First-principles data

MnFeAu8Zn6 (I4/mmm) by MACE-MPA-0 (machine-learned potential) -> modulus of rigidity (Hill average) 17.38 GPa, Hill Young's modulus E_H 49.64 GPa, highest zone-center phonon frequency of the computed cell 181.0 cm⁻¹, formation energy referenced to the P4/mmm phases of MnAu4Zn3 and FeAu4Zn3 4.451 meV atom⁻¹, Poisson's ratio (Voigt–Reuss–Hill average) 0.428, longitudinal sound velocity v_l (polycrystalline) 3.223 km s⁻¹
UCu2As2 (#164) by HSE06 -> density of states within about 0.4 eV of the Fermi energy 0.168 states/eV per atom, spin polarization around the Fermi energy 94.56 %, largest local magnetic moment (spin contribution) 1.895 μB